Simulation summary

HSE gives La on Hf's site next to Nb on Hf's site in monoclinic HfO2 in P21/c (remark: the host may rearrange around La_Hf(+1)) a pair binding energy (positive means attraction) for $\mathrm{La_{Hf}}^{•}$ + $\mathrm{Nb_{Hf}}^{•}$ -> ($\mathrm{La_{Hf}}$–$\mathrm{Nb_{Hf}}$)$^{••}$ of 0.12 eV.